Relaxed structures from a DFT study of Ni on Si's site at the C core of the 90° Shockley partial in SiC (F-43m)

They can include metastable forms and reference structures, such as a clean host or a free molecule. Learned potentials proposed many of the starting structures, and made any amorphous part.

The defect in the dipole's cell (C288NiSi287, charge -1, net moment 1 μB), relaxed in r2SCAN:
576
Lattice="15.0888 -15.1411 0.0158 16.9147 15.1411 -0.0209 0 0 12.3218" pbc="T T T"
C 8.446 -7.873 0.012
Si 15.609 -7.253 0.006
C 15.645 -5.363 0.007
C 20.923 -5.39 0.008
Si 22.696 -4.79 0.023
Si 6.599 -4.695 0.009
Si 17.433 -4.735 0.006
C 22.741 -2.92 0.024
C 27.827 -2.901 0.011
C 6.523 -2.803 0.005
C 12.195 -2.82 0.001
C 17.539 -2.848 0.005
Si 2.87 -2.197 0.01
Si 14.035 -2.195 0.005
Si 19.343 -2.225 0.001
C 2.612 -0.309 0.031
C 14.296 -0.312 0.006
Si 0.806 0.322 0.003
Si 16.101 0.322 -0.003
Si 6.049 0.36 0.016
C 16.283 2.211 0.002
C 11.073 2.347 -0.006
Si 18.092 2.837 0.001
Si 12.827 2.901 0.002
C 18.159 4.731 0.003
C 23.561 4.683 0.018
C 12.868 4.767 0.007
Si 19.96 5.346 0.008
Si 25.358 5.336 0.001
Si 14.631 5.38 0.004
C 9.339 7.242 0
C 19.97 7.249 0.002
C 14.635 7.258 0.007
Si 11.1 7.861 0.022
Si 16.4 7.888 0
Si 21.759 7.883 0.005
C 11.072 9.725 0.05
C 16.36 9.776 -0.004
C 21.73 9.789 -0.006
Si 12.816 10.368 0.008
Si 18.125 10.408 -0.008
C 18.026 12.298 -0.016
Si 14.455 12.915 -0.017
Si 10.915 0.502 0.139
Si 23.59 2.733 0.073
Si 24.49 -2.283 0.163
C 25.035 -0.441 0.495
Si 8.814 0.505 1.166
C 26.523 -0.464 1.305
C 9.409 -2.73 1.448
C 13.053 -12.93 1.541
Si 14.813 -12.295 1.547
C 14.74 -10.405 1.547
C 20.032 -10.37 1.531
Si 11.139 -9.79 1.548
Si 16.506 -9.773 1.547
C 11.138 -7.874 1.544
C 16.49 -7.887 1.546
C 21.775 -7.885 1.54
Si 18.26 -7.255 1.545
Si 12.933 -7.248 1.547
C 18.287 -5.378 1.546
C 7.55 -5.295 1.545
C 12.968 -5.347 1.547
Si 20.062 -4.763 1.55
Si 9.367 -4.659 1.507
Si 14.773 -4.727 1.547
C 20.138 -2.892 1.546
C 14.879 -2.835 1.55
Si 16.699 -2.204 1.543
Si 11.339 -2.149 1.527
C 22.202 -0.463 1.521
C 16.942 -0.319 1.53
Si 18.781 0.303 1.509
Si 30.161 0.316 1.509
C 3.261 2.227 1.532
C 13.65 2.222 1.543
C 18.973 2.194 1.532
C 8.45 2.319 1.466
Si 15.431 2.85 1.543
Si 20.822 2.784 1.539
Si 26.276 2.756 1.538
Si 4.983 2.902 1.516
Si 10.202 2.948 1.526
C 15.498 4.738 1.544
C 20.858 4.698 1.543
C 26.267 4.695 1.532
C 10.221 4.796 1.54
Si 6.698 5.401 1.509
Si 11.99 5.385 1.546
Si 17.28 5.365 1.542
C 22.672 7.248 1.546
C 17.291 7.258 1.541
Si 13.745 7.879 1.547
Si 19.074 7.887 1.54
C 13.708 9.756 1.547
C 19.04 9.785 1.534
Si 15.457 10.399 1.535
Si 20.82 10.429 1.533
C 15.362 12.284 1.521
Si 17.101 12.931 1.521
C 16.879 14.823 1.516
Si 23.545 -7.291 1.553
Si 7.546 -7.231 1.556
C 23.534 -5.446 1.564
Si 25.274 -4.813 1.625
C 3.822 -2.814 1.554
Si 21.916 -2.298 1.565
Si 26.925 -2.305 1.552
Si 5.607 -2.145 1.567
C 5.334 -0.258 1.613
C 11.758 -0.297 1.591
Si 3.478 0.342 1.562
Si 13.503 0.33 1.561
C 24.479 2.146 1.612
Si 22.67 5.313 1.564
C 11.987 7.248 1.557
C 25.226 -2.965 1.711
Ni 24.076 0.124 2.023
C 9.093 -0.276 2.894
Si 8.6 -2.103 3.021
C 29.261 -0.33 3.007
Si 21.403 0.239 3.024
Si 27.371 0.281 2.961
Si 7.579 2.947 3.015
C 7.581 4.8 3.043
C 15.715 -12.927 3.086
Si 17.464 -12.288 3.091
C 12.055 -10.417 3.085
C 17.396 -10.404 3.086
Si 13.835 -9.781 3.086
Si 19.15 -9.763 3.082
C 8.445 -7.881 3.093
C 13.825 -7.885 3.085
C 19.13 -7.893 3.084
Si 15.608 -7.257 3.086
Si 20.894 -7.278 3.083
Si 10.237 -7.228 3.081
C 15.644 -5.367 3.086
C 20.898 -5.425 3.091
C 10.257 -5.299 3.07
Si 22.664 -4.846 3.102
Si 12.081 -4.702 3.087
Si 17.43 -4.738 3.086
Si 6.651 -4.638 3.091
C 22.653 -3.03 3.111
C 17.531 -2.852 3.084
C 27.831 -2.89 3.093
C 12.164 -2.803 3.097
C 6.644 -2.668 3.09
Si 2.862 -2.199 3.086
Si 14.025 -2.189 3.092
Si 19.326 -2.227 3.081
C 2.62 -0.308 3.085
C 14.298 -0.307 3.113
C 19.56 -0.344 3.061
Si 0.817 0.323 3.067
Si 10.866 0.348 3.092
Si 16.11 0.322 3.088
C 21.685 2.135 3.094
C 11.017 2.239 3.061
C 16.29 2.211 3.08
C 27.25 2.175 3.057
C 5.824 2.35 3.068
Si 23.578 2.679 3.142
Si 18.099 2.835 3.074
Si 29.032 2.822 3.056
Si 12.793 2.857 3.078
C 12.847 4.738 3.084
C 18.164 4.732 3.079
C 23.56 4.66 3.119
Si 19.967 5.348 3.08
Si 25.355 5.324 3.078
Si 9.343 5.401 3.075
Si 14.621 5.365 3.083
C 14.628 7.247 3.085
C 9.337 7.252 3.084
C 19.98 7.259 3.078
Si 11.103 7.856 3.1
Si 16.396 7.882 3.08
Si 21.775 7.899 3.081
C 11.081 9.709 3.123
C 16.357 9.771 3.075
C 21.762 9.827 3.073
Si 12.816 10.37 3.09
Si 18.121 10.405 3.071
C 18.021 12.295 3.061
Si 14.45 12.923 3.05
Si 6.013 0.5 3.215
Si 24.312 -2.3 3.283
C 23.725 -0.536 3.931
Si 8.106 0.51 4.251
C 22.234 -0.523 4.487
C 26.706 -0.378 4.543
C 13.041 -12.936 4.618
Si 14.808 -12.301 4.625
C 14.736 -10.41 4.627
C 20.03 -10.367 4.631
Si 11.15 -9.78 4.625
Si 16.504 -9.776 4.627
C 11.141 -7.87 4.621
C 16.487 -7.89 4.627
C 21.778 -7.885 4.624
Si 18.257 -7.259 4.624
Si 23.546 -7.284 4.641
Si 7.544 -7.234 4.632
Si 12.935 -7.247 4.624
C 12.97 -5.351 4.622
C 18.28 -5.384 4.628
C 7.548 -5.3 4.631
Si 20.053 -4.775 4.628
Si 9.363 -4.662 4.622
Si 14.774 -4.73 4.625
C 20.113 -2.91 4.633
C 3.804 -2.833 4.621
C 14.883 -2.841 4.626
C 9.401 -2.733 4.619
Si 21.877 -2.343 4.635
Si 26.944 -2.267 4.627
Si 16.698 -2.206 4.624
Si 5.572 -2.146 4.627
C 16.94 -0.321 4.623
Si 3.416 0.333 4.644
Si 13.439 0.341 4.649
Si 18.751 0.308 4.601
Si 30.144 0.311 4.564
C 3.254 2.227 4.62
C 13.639 2.223 4.622
C 18.958 2.199 4.617
C 8.44 2.32 4.55
Si 15.429 2.846 4.618
Si 20.795 2.803 4.613
Si 26.338 2.808 4.63
Si 4.979 2.908 4.62
Si 10.196 2.902 4.599
C 15.495 4.735 4.622
C 20.847 4.711 4.624
C 26.284 4.715 4.617
C 10.217 4.767 4.61
Si 22.658 5.324 4.634
Si 6.699 5.398 4.595
Si 11.984 5.374 4.626
Si 17.28 5.362 4.619
C 11.984 7.24 4.636
C 17.29 7.254 4.619
C 22.667 7.254 4.625
Si 13.745 7.872 4.625
Si 19.072 7.882 4.617
C 13.71 9.747 4.623
C 19.035 9.778 4.611
Si 15.456 10.399 4.612
Si 20.814 10.419 4.611
C 15.361 12.288 4.596
Si 17.103 12.932 4.598
C 16.884 14.824 4.58
C 23.542 -5.435 4.65
Si 25.294 -4.817 4.68
C 25.27 -2.971 4.732
Si 11.295 -2.152 4.652
C 5.162 -0.283 4.681
C 11.576 -0.268 4.696
C 24.569 2.144 4.746
Si 24.96 0.262 4.993
C 7.824 -0.284 5.962
C 10.271 -5.326 6.15
Si 8.318 -2.137 6.093
C 19.611 -0.343 6.12
C 29.355 -0.337 6.12
Si 21.478 0.244 6.071
Si 27.556 0.263 6.075
C 21.689 2.149 6.143
C 5.875 2.255 6.144
Si 29.043 2.83 6.15
Si 7.589 2.933 6.103
C 7.58 4.787 6.129
Si 9.345 5.387 6.149
C 18.026 12.297 6.142
Si 14.463 12.91 6.139
C 15.71 -12.927 6.167
Si 17.458 -12.286 6.171
C 12.056 -10.413 6.168
C 17.396 -10.399 6.168
Si 13.836 -9.778 6.168
Si 19.149 -9.745 6.163
C 8.443 -7.879 6.174
C 13.823 -7.882 6.167
C 19.137 -7.873 6.165
Si 15.607 -7.255 6.167
Si 20.907 -7.257 6.164
Si 10.24 -7.24 6.162
C 15.641 -5.365 6.168
C 20.926 -5.387 6.171
Si 22.7 -4.788 6.188
Si 6.599 -4.695 6.169
Si 12.089 -4.714 6.162
Si 17.429 -4.736 6.167
C 22.751 -2.909 6.194
C 27.839 -2.913 6.164
C 6.522 -2.803 6.165
C 12.193 -2.822 6.162
C 17.529 -2.849 6.168
Si 2.87 -2.197 6.169
Si 14.033 -2.196 6.165
Si 19.326 -2.225 6.161
C 2.613 -0.309 6.19
C 14.294 -0.313 6.167
Si 0.808 0.321 6.161
Si 16.097 0.322 6.155
Si 6.049 0.36 6.177
C 16.282 2.211 6.161
C 27.271 2.16 6.16
C 11.074 2.347 6.155
Si 18.09 2.837 6.155
Si 23.546 2.753 6.217
Si 12.827 2.9 6.162
C 18.158 4.731 6.162
C 23.55 4.682 6.185
C 12.868 4.767 6.167
Si 19.958 5.347 6.162
Si 25.352 5.33 6.158
Si 14.632 5.379 6.164
C 9.34 7.239 6.16
C 19.969 7.249 6.161
C 14.635 7.257 6.166
Si 11.102 7.856 6.18
Si 16.4 7.887 6.159
Si 21.758 7.883 6.162
C 11.077 9.717 6.206
C 16.36 9.775 6.154
C 21.73 9.788 6.154
Si 12.821 10.36 6.164
Si 18.125 10.407 6.151
Si 24.519 -2.308 6.321
Si 10.916 0.502 6.3
C 25.078 -0.491 6.797
Si 8.815 0.505 7.327
C 26.601 -0.489 7.487
C 9.409 -2.73 7.609
C 8.45 2.318 7.627
C 13.056 -12.933 7.702
Si 14.815 -12.295 7.708
C 14.74 -10.405 7.707
C 20.032 -10.37 7.692
Si 11.131 -9.803 7.709
Si 16.507 -9.772 7.707
C 11.131 -7.884 7.705
C 16.492 -7.885 7.707
C 21.776 -7.885 7.701
Si 12.929 -7.253 7.708
Si 18.262 -7.252 7.706
Si 23.547 -7.294 7.713
Si 7.545 -7.23 7.716
C 12.965 -5.351 7.709
C 18.291 -5.372 7.707
C 23.541 -5.449 7.724
C 7.549 -5.295 7.706
Si 20.066 -4.755 7.709
Si 9.366 -4.659 7.668
Si 14.77 -4.729 7.709
C 20.145 -2.873 7.706
C 3.821 -2.814 7.714
C 14.875 -2.836 7.712
Si 21.923 -2.275 7.72
Si 26.962 -2.327 7.716
Si 16.693 -2.205 7.706
Si 5.607 -2.145 7.727
Si 11.338 -2.149 7.689
C 22.164 -0.386 7.662
C 16.931 -0.319 7.696
Si 3.477 0.342 7.723
Si 13.504 0.33 7.723
Si 18.756 0.308 7.671
Si 30.173 0.313 7.665
C 3.261 2.227 7.693
C 13.651 2.222 7.704
C 18.963 2.197 7.695
Si 26.269 2.728 7.705
Si 15.432 2.85 7.704
Si 20.802 2.799 7.697
Si 4.983 2.902 7.677
Si 10.202 2.947 7.687
C 15.498 4.738 7.705
C 20.85 4.707 7.704
C 26.246 4.67 7.694
C 10.221 4.795 7.701
Si 22.657 5.328 7.722
Si 6.698 5.4 7.67
Si 11.99 5.383 7.707
Si 17.28 5.365 7.703
C 11.988 7.245 7.718
C 17.291 7.258 7.702
C 22.668 7.254 7.706
Si 13.746 7.876 7.708
Si 19.073 7.887 7.7
C 13.71 9.752 7.708
C 19.039 9.785 7.695
Si 15.458 10.396 7.695
Si 20.819 10.429 7.693
C 15.367 12.282 7.681
Si 17.105 12.93 7.681
C 16.887 14.821 7.675
Si 25.289 -4.833 7.784
C 5.334 -0.258 7.773
C 11.758 -0.297 7.752
C 24.384 2.112 7.809
C 25.26 -2.992 7.869
Si 23.914 0.234 8.033
C 9.093 -0.276 9.055
Si 27.416 0.27 9.112
C 15.717 -12.926 9.247
C 12.055 -10.418 9.245
C 17.397 -10.403 9.247
Si 13.836 -9.781 9.246
Si 19.151 -9.762 9.242
C 13.825 -7.885 9.246
C 19.132 -7.89 9.245
Si 15.609 -7.255 9.246
Si 20.896 -7.275 9.243
Si 10.237 -7.228 9.243
C 15.645 -5.366 9.247
C 20.902 -5.42 9.248
C 10.256 -5.299 9.231
Si 12.08 -4.702 9.248
Si 17.432 -4.735 9.247
C 17.533 -2.849 9.245
Si 2.863 -2.199 9.248
Si 19.326 -2.225 9.244
Si 8.6 -2.102 9.182
C 2.62 -0.308 9.247
C 19.549 -0.338 9.227
C 29.287 -0.333 9.166
Si 0.818 0.322 9.23
Si 21.349 0.264 9.196
C 11.017 2.238 9.222
C 16.29 2.212 9.244
C 27.253 2.17 9.214
C 5.823 2.35 9.229
Si 18.096 2.837 9.242
Si 29.036 2.822 9.215
Si 7.579 2.946 9.176
Si 12.793 2.857 9.239
C 12.847 4.738 9.246
C 18.163 4.733 9.242
C 7.581 4.799 9.204
Si 25.354 5.331 9.242
Si 9.344 5.399 9.236
Si 14.621 5.365 9.245
Si 19.964 5.351 9.247
C 14.628 7.247 9.247
C 9.339 7.25 9.245
C 19.979 7.261 9.241
Si 16.396 7.882 9.242
Si 21.773 7.904 9.244
C 16.356 9.771 9.237
C 21.761 9.83 9.234
Si 18.121 10.405 9.233
C 18.021 12.295 9.224
Si 14.46 12.919 9.215
Si 17.465 -12.287 9.252
C 8.443 -7.879 9.253
Si 22.669 -4.846 9.256
Si 6.651 -4.637 9.252
C 22.674 -3.023 9.254
C 27.845 -2.902 9.263
C 12.163 -2.803 9.259
C 6.644 -2.668 9.251
Si 14.024 -2.189 9.255
C 14.297 -0.306 9.277
Si 10.866 0.348 9.254
Si 16.109 0.323 9.255
C 21.666 2.154 9.261
Si 23.54 2.764 9.338
C 23.549 4.689 9.282
Si 11.106 7.852 9.264
C 11.087 9.703 9.291
Si 12.822 10.362 9.255
Si 24.355 -2.344 9.421
Si 6.013 0.499 9.376
C 23.848 -0.512 9.874
Si 8.106 0.51 10.412
C 22.32 -0.508 10.575
C 26.746 -0.37 10.685
Si 30.145 0.312 10.731
C 8.44 2.32 10.711
C 16.884 14.825 10.745
C 13.043 -12.935 10.777
Si 14.81 -12.3 10.785
C 14.738 -10.408 10.787
C 20.03 -10.366 10.791
Si 11.153 -9.776 10.786
Si 16.505 -9.774 10.787
C 11.143 -7.867 10.781
C 16.489 -7.888 10.787
C 21.778 -7.884 10.783
Si 18.259 -7.256 10.785
Si 23.547 -7.284 10.8
Si 7.545 -7.23 10.795
Si 12.937 -7.245 10.785
C 18.286 -5.378 10.787
C 23.542 -5.433 10.807
C 7.549 -5.297 10.791
C 12.972 -5.349 10.783
Si 20.061 -4.769 10.787
Si 25.294 -4.815 10.845
Si 9.364 -4.661 10.783
Si 14.776 -4.728 10.787
C 20.133 -2.897 10.785
C 3.804 -2.832 10.783
C 14.886 -2.84 10.788
C 9.401 -2.732 10.78
Si 21.907 -2.334 10.779
Si 26.948 -2.261 10.788
Si 11.295 -2.151 10.813
Si 16.702 -2.204 10.788
Si 5.572 -2.146 10.788
C 5.161 -0.283 10.842
C 16.947 -0.32 10.79
Si 3.416 0.334 10.806
Si 13.439 0.342 10.812
Si 18.761 0.31 10.781
C 3.254 2.228 10.782
C 13.638 2.224 10.784
C 18.961 2.201 10.786
Si 15.428 2.847 10.782
Si 20.797 2.804 10.797
Si 26.345 2.817 10.785
Si 4.979 2.908 10.781
Si 10.196 2.902 10.761
C 15.495 4.736 10.784
C 20.848 4.712 10.791
C 26.286 4.721 10.775
C 10.216 4.768 10.772
Si 22.656 5.338 10.81
Si 6.7 5.399 10.755
Si 11.984 5.374 10.789
Si 17.28 5.363 10.783
C 11.985 7.24 10.801
C 17.29 7.255 10.781
C 22.666 7.261 10.788
Si 13.745 7.872 10.79
Si 19.072 7.882 10.781
C 13.71 9.747 10.791
C 19.035 9.778 10.774
Si 15.457 10.399 10.777
Si 20.814 10.42 10.773
C 15.362 12.289 10.764
Si 17.103 12.932 10.763
C 25.267 -2.966 10.898
C 11.576 -0.267 10.857
C 24.568 2.157 10.868
Si 24.997 0.284 11.069
C 7.824 -0.283 12.122
Si 27.539 0.285 12.236
C 15.709 -12.926 12.329
Si 17.458 -12.286 12.332
C 12.061 -10.406 12.327
C 17.396 -10.399 12.329
Si 13.839 -9.775 12.329
Si 19.148 -9.745 12.324
C 13.826 -7.879 12.327
C 19.136 -7.874 12.326
Si 20.906 -7.258 12.324
Si 10.243 -7.235 12.323
C 10.273 -5.322 12.31
Si 12.091 -4.712 12.323
Si 8.318 -2.137 12.254
C 19.656 -0.346 12.279
C 29.342 -0.332 12.289
Si 21.584 0.234 12.253
C 21.722 2.14 12.31
C 27.279 2.177 12.313
C 5.875 2.255 12.305
Si 29.047 2.836 12.307
Si 7.589 2.934 12.263
C 7.58 4.788 12.29
Si 9.345 5.389 12.311
